{"formula": "monoclinic CoPt6Rh2Sc3", "sg": "No. 12", "case": "-3.6% isotropic strain within the (001) plane", "xc": "LDA", "density of states within about 0.4 eV of the Fermi energy [states/eV per atom]": 0.892, "spin polarization ratio near the Fermi energy [%]": -13.11, "maximum local spin moment [Bohr magnetons]": 0.894}
{"formula": "rhombohedral Al9CoRuW", "sg": "No. 146", "xc": "r²SCAN", "density of states within about 0.4 eV of the Fermi energy [states/eV per atom]": 0.304, "spin polarization ratio near the Fermi energy [%]": -44.05, "maximum local spin moment [Bohr magnetons]": 1.309}
{"formula": "hexagonal C2Hf3NbSi2", "sg": "No. 187", "xc": "r²SCAN", "density of states within about 0.4 eV of the Fermi energy [states/eV per atom]": 0.376}
{"formula": "Ga4Al4AsPSb6", "sg": "Cm", "case": "at 3 GPa", "xc": "TPSS", "density of states within about 0.4 eV of the Fermi energy [states/eV per atom]": 0.049}
{"formula": "monoclinic CCrHfN", "sg": "No. 14", "xc": "HSE12s", "density of states within about 0.4 eV of the Fermi energy [states/eV per atom]": 0.085, "spin polarization ratio near the Fermi energy [%]": 39.09, "maximum local spin moment [Bohr magnetons]": 2.692}
{"formula": "orthorhombic Co6Fe5In", "sg": "No. 71", "xc": "HSE06", "density of states within about 0.4 eV of the Fermi energy [states/eV per atom]": 0.150, "spin polarization ratio near the Fermi energy [%]": 51.52, "maximum local spin moment [Bohr magnetons]": 3.260}
{"formula": "In5Ga2As2Sb5", "sg": "R3m", "case": "at 3 GPa", "xc": "r²SCAN", "density of states within about 0.4 eV of the Fermi energy [states/eV per atom]": 0.043}
{"formula": "monoclinic PtS8Sn2Ta", "sg": "No. 10", "xc": "HSE06", "remark": "doubtful: the average over energy may be far from the value at the Fermi level itself, and can even change the other way", "density of states within about 0.4 eV of the Fermi energy [states/eV per atom]": 0.171}